Computed values

Calculations on CsCd4P3 (P4/mmm, tetragonal) with r2SCAN yield a density of 5.32 g/cc, an energy relative to competing phases of -1 meV per atom and a cohesive energy (E_coh) of 2.19 eV/atom. Calculations on AuAlTe2 (I-42d, tetragonal) with r2SCAN yield a formation energy per atom of -0.35 eV/atom. Calculations on TlPaO4 (P4/nbm) with PBEsol, of the electrons alone, at long wavelengths yield an index of refraction (n) of 2.624 and a birefringence Δn of 0.058. Calculations on Hg2GeS4 (Pmn21) with HSE06 yield a calculated band-gap energy of 2.09 eV. Calculations on Ca2Cu (I4/mmm, tetragonal) with phonons alone in r2SCAN, at 300 K yield an electronic mean free path ℓ at T = 300 K calculated with r²SCAN of 10.2 nm. Calculations on Ca3Bi2Si3O12 (Ia-3d) with r2SCAN yield a cell volume per atom of 12.8 Å3/atom. Calculations on YZn3P3 (P63/mmc, hexagonal) with r2SCAN yield a calculated band-gap energy of 0.44 eV. Calculations on KLi2TaS4 (I-42m, tetragonal) with the Bethe-Salpeter equation (on r2SCAN's bands) yield a lowest singlet exciton binding energy from the Bethe–Salpeter equation of 0.969 eV, an energy offset ΔE of the lowest optically bright exciton from the lowest singlet state of 0.000 meV, a splitting between the lowest singlet and the first non-dark singlet of 0.000 meV, a total oscillator strength density of the lowest-lying bright exciton of 0.18 per nm³, an oscillator strength of the first bright exciton along its strongest polarization direction of 0.3 per nm³ and an exciton singlet–triplet splitting of 169.1 meV. Calculations on ZnC2N3 (P-1) with optB86b-vdW yield a formation energy per atom of 0.27 eV/atom. With r2SCAN, we obtain for VFe2 (I4/mmm) a cell volume per atom of 12.3 Å3/atom. With r2SCAN, we obtain for SrPd3Ga2 (P6/mmm, hexagonal) a density of 8.19 g/cc, an energy relative to competing phases of -57 meV per atom, a cohesive energy (E_coh) of 4.11 eV/atom and an electronic density of states at the Fermi level N(EF) of 0.19 per eV per atom. With r2SCAN, we obtain for LiMgBN2 (I-4m2, tetragonal) a density of 1.85 g/cc, an energy relative to competing phases of -17 meV per atom and a cohesive energy (E_coh) of 4.89 eV/atom. Measurements on LiMgBN2 (tetragonal) find a density of 1.81 g/cm³ (X-ray density). With r2SCANh, we obtain for SnGeP4 (Pnma, orthorhombic) a net magnetization of 0.00 μB per atom. With r2SCAN, we obtain for RuPd2Al3 (P-3m1, trigonal) a density of 7.92 g/cc, an energy relative to competing phases of 70 meV per atom, a cohesive energy (E_coh) of 5.05 eV/atom and an electronic density of states at the Fermi level N(EF) of 0.41 per eV per atom. Calculations on In2AlF4 (Cmce, orthorhombic) with a learned potential, on a structure that the potential relaxed and DFT didn't yield a volume after relaxation with a machine-learning interatomic potential instead of DFT of 15.59 Å3/atom, an energy of formation ΔEf from a machine-learned interatomic potential at the geometry optimized with that potential rather than DFT of -2.598 eV/atom and a MLIP energy above competing phases (MLIP-relaxed structure, no DFT relaxation) of 169 meV per atom. With r2SCAN, we obtain for Li2Cd3SnSb4 (P4/mmm, tetragonal) a net magnetization of 0.00 μB per atom.